Within rev-vdW-DF2, an intermetallic Ba2Sr3Pd(010) slab in Immm (11.9 Å film) is found to have an electronic DOS in a window of about ±0.2 eV centered on the Fermi energy of 0.922 states/eV per atom.

an intermetallic MnIr4(001) slab in I4/m (5.7 Å film) was studied in PBEsol+DMFT (remark: not the ground state), where its maximum long-time d-shell magnetic moment in the paramagnetic phase equals 3.793 Bohr magnetons and its largest instantaneous d-electron local moment equals 3.915 Bohr magnetons.

sodium lithium copper arsenide (NaLiCuAs) in Ama2 was studied in PBEsol (remark: doubtful: the gap is so narrow that the bands may be inverted), where its directionally averaged hole effective mass (harmonic mean) equals 0.395 m0.

rubidium barium tantalum oxide (RbBa2TaO5) in Immm was studied in r2SCAN (remark: doubtful), where its electron band mass equals 1.31 m0.

BaSr5S2Te2Se2 in Pm was studied in r2SCAN, where its mean nearest-neighbour (NN) distance of barium for a coordination number of 6 equals 3.257 Å and its mean nearest-neighbour (NN) distance of strontium for a coordination number of 6 equals 3.202 Å.

Lu substituting for Y (site 1 of 3) in Y7Rh3 in P63mc (1 in 28) was studied in r²SCAN+SOC, where its electronic DOS in a window of about ±0.4 eV centered on the Fermi energy equals 1.009 states/eV per atom.

wolframite-type FeMoO4 was studied in PBEsol, where its formation enthalpy equals -1.71 eV/atom. In experiments on FeMoO4 (phase not stated), the formation enthalpy is -1074 kJ/mol.

The (10-10) surface of MgYSc2Zn4 in R-3m (4.1 Å film) was studied in PET-MAD-S 1.6 (machine-learned potential), where its surface formation energy equals 1.31 J/m2.